formula; symmetry; functional; superconducting temperature by isotropic Eliashberg theory [K]
Ra3Au; Immm; isotropic Eliashberg theory in PBEsol; 0.0